Calculated properties

formula, theory, ε(0), experiment
hedenbergite (FeCaSi2O6), r2SCAN+U and HSE06, 9.1, "static permittivity = 8.99 (hedenbergite, diopside type)"